r2SCAN+rVV10 run on WO3 with an amorphous structure, reaction W-O + NH3 → W-NH2 + H-O of one molecule with one W-O bond, single reaction site picked for a low TS: breaking bond 1.94 Å, first shell of attacked W 5 O, first shell of leaving O 2 W, angle at leaving atom 105° (remark: a learned potential made the glass; other bonds change too; its cells are open ones, with large voids; counted from a lower form of the glass) finished: ZPE correction to the energy of the unreacted molecule next to the bond (relative to the free gas and bare glass) = 0.14 eV, ZPE correction to the barrier measured from the separated reactants (free gas and empty glass) = -0.01 eV, ZPE-corrected minus uncorrected reaction energy (both measured from the free gas and the empty glass) = 0.06 eV